beta1-Cu3Al [Fm-3m], +0.5% uniaxial strain along [111] by DFT-HSE06 → computed band gap 0.00 eV
Ca2Cr2O5 [P4/mmm] by DFT-HSE06 (remark: not the ground state; doubtful) → computed band gap 0.82 eV
Rh3Ag2 [R-3m], on the lattice of Rh3Pd2 by DFT-r2SCAN → computed band gap 0.00 eV
InGaCl6 [C2] by TM → computed band gap 3.97 eV
Nb3B4 [Immm], +1.2% uniaxial strain along [100] by DFT-PBEsol → computed band gap 0.00 eV [measured: unstrained Nb3B4 (Immm): band gap 0 eV (metallic, no gap)]
MoTi4N5 [I4/mmm] by DFT-HSE06 → computed band gap 0.00 eV
Zn3Ga2Se6 [R3], -2% biaxial strain in the (10-10) plane by DFT-r2SCAN → computed band gap 1.72 eV
CaGe4O9 [C2], +1% biaxial strain in the (010) plane by DFT-HSE06 → computed band gap 5.04 eV